Simulation summary

substrate-free ZrO2 film 6 cation layers thick, cut parallel to the (110) plane of the tetragonal P42/nmc crystal, indexing cell: 3.6 × 3.6 × 5.2 Å, adsorbates: none / HSE06 on r2SCAN+rVV10 geometries (remark: not checked against measurements; it may have no barrier to the lower form; only metastable; the k-mesh can miss a band edge) / IP (average of both sides): 8.14 eV / average electron affinity (EA) of the top and bottom surfaces: 3.44 eV / calculated band-gap energy (counting any surface states): 4.71 eV
freestanding (001)-oriented HfO2 thin film 6 cation layers thick, cut from the ferroelectric orthorhombic Pca2_1 phase, polar axis along c, under +3% biaxial strain, clean surfaces labeled by the as-cut polarization / one-shot HSE06 on r2SCAN+rVV10 orbitals and geometries (remark: not checked against measurements; the film left that phase as it relaxed, and what it became depends on the search; the k-mesh can miss a band edge) / ionisation potential at the positive polar surface: 8.34 eV / ionisation energy at the polarisation's negative face: 8.35 eV / electron affinity (EA) on the face with positive polarisation charge: 3.01 eV / electron affinity (EA) on the face with negative polarisation charge: 3.01 eV / calculated band-gap energy (counting any surface states): 5.34 eV